Simulation summary

* Sc3SnN2 (P63/mmc): HSE06 electronic DOS in a window of about ±0.4 eV centered on the Fermi energy 0.193 states/eV per atom, Hill-averaged shear modulus G$_H$ 104.0 GPa, isotropic Young's modulus in the Voigt–Reuss–Hill (VRH) scheme 250.8 GPa, elastic tensor component C$_{11}$ 292.3 GPa, elastic tensor component C$_{12}$ 79.00 GPa, elastic tensor component C$_{13}$ 62.76 GPa